First-principles data

At the r2SCAN level, the (11-20) surface of O3-type NaCrS2 in R-3m (8.8 Å film) shows a mean distance to the closest neighbouring atom of 2.461 angstrom, a film thickness measured between the outermost atomic centers of 7.519 angstrom and a minimum interatomic distance of 2.283 angstrom.